| crystal | space group | case | theory | remark | result |
|---|---|---|---|---|---|
| W(110) (clean surface) | - | ordered monolayer of the amine C18H39N (R-NH2 → RNH2*, R = octadecyl), 4.04 molecules per nm², 2 per cell | BEEF-vdW on rev-vdW-DF2 geometries | not checked against measurements | ΔE_rxn per molecule (vs uncoated surface + gas, negative if favourable) -1.81 eV; substrate work function before coating 5.07 eV |
| non-crystalline HfO2 with 6.7 surface OH groups per square nanometer | - | reaction Hf(NMe2)4 → HfC8H24N4(H)* (in which the surface's O-H bond parts, with what it took from the surface in brackets; Hf(NMe2)4 = tetrakis(dimethylamido)hafnium) at a full inhibitor layer of CF3COOH (bound by CF3COOH + OH* → C2O2F3* + H2O; 4.2 per nm²), less one molecule per cell,, 1.19 nm² cell | r²SCAN+rVV10 | not checked against measurements; one patch of a glass that a learned potential made | reaction energy with the products still adsorbed, referenced to the separated reactants -1.33 eV |
| gas-phase dissociative electron attachment e⁻ + Ti(MeCp)Cl3 → TiCl3 + MeCp⁻ | - | - | ωB97M-V//ωB97X-D3(BJ) | not checked against measurements | thermodynamic threshold (T = 0 K) 1.38 eV |
| dissociation of adsorbed AlBr3 into adsorbed AlBr2 and Br on the Al/Sc-terminated Al3Sc(111) surface | - | - | rev-vdW-DF2 | - | length of the breaking Al-Br bond in the transition state 3.43 Å; ν_imag of the transition state (magnitude, slab frozen) 21 1/cm; net adsorbate charge at the transition state from Bader analysis -1.29 e; zero-point energy correction to the forward activation energy -0.01 eV |
| bare α-Al2O3(0001) | - | C atom (bonded to H, C and S; C-C 1.36 Å, C-S 1.71 Å) of intact adsorbed thiophene, coverage 0.73 per nm² | HSE06 ΔSCF on r²SCAN+rVV10 geometries | its lab check passed, but had no case like this | C 1s BE (vs. E_vac of the adsorbate-free surface, one-point calibration to experiment) 290.84 eV |
| gaseous Pd(PF3) | - | name: (trifluorophosphine)palladium | ωB97M-V without VV10//ωB97X-D3(BJ) | - | magnitude of the dipole moment 3.24 D |
| hydroxylated m-ZrO2(-111) surface (4.5 bridging OH/nm²) | - | reaction O-H* + Ru(tmm)(CO)3 → O-Ru(CO)3(tmm·H)* (Ru(tmm)(CO)3 = tricarbonyl(trimethylenemethane)ruthenium) at a full inhibitor layer of trimethoxy(propyl)silane (bound by Si(nPr)(OMe)3 + H* → SiC5H13O2* + CH4O; 2.3 per nm²), less one molecule per cell,, 1.33 nm² cell, gas at 10 Pa | transition-state theory on r²SCAN+rVV10 | not checked against measurements; from a constrained structure, not a true saddle; the true top may be higher; with estimated vibrations | Arrhenius E_a of the reaction from the adsorbed state at 250 °C 1.23 eV; log10 of the pre-exponential factor for the reaction from the adsorbed state in s⁻¹ at 250 °C 12.5; lg(k/s⁻¹) for the reaction starting from the adsorbed state, 250 °C 0.6; log k_b (base 10, backward reaction, s⁻¹) at 250 °C 8.7; log10 of the forward rate per site in s⁻¹ at 250 °C, ignoring the reverse reaction -1.8 |
| GeAsSe | Pnna | point defect S(Se) | DD-RSH-CAM | this charge state isn't settled | r_min(S–Ge), charge state q = 0 2.23 Å; S off-site displacement, q = 0 0.15 Å; r_min(S–Ge), charge state q = -2 2.24 Å; S off-site displacement, q = -2 0.23 Å |